r2SCAN with half a core hole gives an O atom (neighbours Ga at 1.85 Å (which has 4 O), Zn at 1.91 Å (4 O), Zn at 2.04 Å (4 O), Zn at 2.09 Å (4 O)) in amorphous ternary oxide containing gallium and zinc in a mole ratio of 1 to 5 (pristine, quenched model 5, 1 eV broadening, energies calibrated against the measured ZnO peak) (remark: such values missed their lab check; a learned potential made the glass) a X-ray absorption onset E_onset at the O K edge (0.25 Mb criterion) of 532.78 eV, an O K-edge XAS centroid (528–548 eV) of 539.10 eV, an O K-edge NEXAFS peak position (1st of 2) of 535.2 eV and an energy of the 2nd of 2 peaks in the O K-edge XANES of 538.2 eV.
PBEsol on HSE06 geometries gives Ga on Si's site next to S on C's site in 4H-SiC (P63mc) (4H polytype, charge 0, spin 1/2, on the hexagonal site of C and the hexagonal site of Si, about C1 symmetry) (remark: may not be the lowest state of this charge; the cell is far too small for this state; sensitive to the k-mesh) an integrated spin density summed over all C sites of 0.27 electrons, an integrated spin density summed over all Ga sites of 0.00 electrons, an integrated spin density summed over all S sites of 0.02 electrons and an integrated spin density summed over all Si sites of 0.70 electrons.
HSE06 on r2SCAN geometries gives Cu_i at the core of the undissociated screw dislocation in cadmium telluride (CdTe) (F-43m, no. 216) (Burgers vector 1/2⟨110⟩, line along ⟨110⟩, core structure: shuffle set, in the middle of a six-membered ring, one defect per 18.5 Å of line) (remark: the same calculation in r2SCAN missed its lab check in Si; the core shifts or is rebuilt, so it depends on the defects' spacing) an E_b to the dislocation (q = +1, E_b > 0 attractive) of 0.73 eV.
r2SCAN+rVV10 predicts that orthorhombic antipolar HfO2 (space group No. 61, Pbca) containing gadolinium on 12.5% of its cation sites and charge-balancing oxygen vacancies on 3.12% of its O sites (Hf28Gd4O62 SQS supercell, one configuration, matched to the polar phase's (111) plane at +2% biaxial strain, own lowest-energy orientation) has a mean net Bader charge of Gd of 2.21 e, a mean net Bader charge of Hf of 2.73 e and a mean net Bader charge of O of -1.37 e.